We ran r²SCAN + Boltzmann transport with a constant mean free path on ordered Zr0.5Ti0.5Te2 (#10) (r2SCAN structure, axes b < c < a) (remark: this method missed its lab check; without dispersion, so weakly bound layers or chains may lie too far apart; so anisotropic that a polycrystal's value can lie far from the mean) and found that its effective carrier density derived from the magnitude of the averaged Hall coefficient at 295 K is 0.174 ×10²² cm⁻³ and its Hall mobility at 295 K divided by the mean free path in nm is 6.10 cm² V⁻¹ s⁻¹.